formula & space group & case & functional & remark & defect formation energy [eV] \\
\hline
orthorhombic ordered Hf₀.₅Ti₀.₅O₂ & Pnc2, orthorhombic & point defect V_Ti⁰, 24-atom cell, from the pure elements & PBEsol & - & 16.0 \\
rhombohedral Li₂AgInCl₆ & R3, rhombohedral & point defect Inᵢ⁰, 30-atom cell, from the pure elements & HSE06 & doubtful: it includes the strain energy of another functional's geometry & 1.8 \\
rhombohedral Ga₂Al₃BN₆ & R3, rhombohedral & point defect V_Al⁰, 48-atom cell, from the pure elements & optB88-vdW & doubtful: it includes the strain energy of another functional's geometry & 9.0 \\
tetragonal YMn₄Al₈ & I4/mmm, tetragonal & point defect Y_Al⁰ (12-fold site), 26-atom cell, from the pure elements & r2SCAN+rVV10 & - & 3.0 \\
triclinic Ag₇Cu & P1̄, triclinic & point defect Cu_Ag⁰ (site 1 of 4), 24-atom cell, Cu-rich & r2SCAN & - & 0.4 \\
trigonal CaMgGe & P31m, trigonal & point defect V_Ge⁰ (next to 3 Ca and 6 Mg), 27-atom cell, from the pure elements & LDA & doubtful: it includes the strain energy of another functional's geometry & 2.8 \\
orthorhombic In₅AlP₄Sb₂ & Pmm2, orthorhombic & point defect Sb_In⁰ (next to 2 P and 2 Sb), 24-atom cell, from the pure elements & r2SCAN & - & 1.8 \\
rhombohedral Y₃AlO₆ & R3̄, rhombohedral & point defect Liᵢ⁰, 40-atom cell, from the pure elements & HSE06 & doubtful: it includes the strain energy of another functional's geometry & 2.4 \\
Ti2IrO5 & C2/m & neutral Ti vacancy (site 1 of 2), 48-atom cell, from the pure elements & r2SCAN & - & 3.7 \\
ZrRh3Zn2 & P-3m1 & neutral Zn vacancy (site 1 of 3), 36-atom cell, from the pure elements & PET-OMat-S (machine-learned potential) & - & 2.6 \\
α′-aluminum hydride & - & point defect V_H⁰ (site 2 of 4), 72-atom cell, Al-rich & r2SCAN & - & 1.3 \\
orthorhombic Sc₃CoAg₂ & Cmmm, orthorhombic & point defect V_Sc⁰ (14-fold site), 36-atom cell, from the pure elements & PBEsol & - & 1.3 \\
tetragonal RuPt₄ & I4/m, tetragonal & point defect Hᵢ⁰, 30-atom cell, Pt-rich & TM & doubtful: it includes the strain energy of another functional's geometry & 0.5 \\
tetragonal Rh₄Pt & I4/m, tetragonal & point defect V_Rh⁰, 30-atom cell, Pt-rich & MACE-MPA-0 (machine-learned potential) & - & 1.5 \\
Mg3WRh4 & I4/mmm & neutral Rh-on-W antisite, 32-atom cell, from the pure elements & PBEsol & - & 0.9 \\
triclinic HgZn₂SeTe₂ & P1, triclinic & point defect V_Te⁰ (site 1 of 4), 24-atom cell, from the pure elements & PBEsol & - & 1.7 \\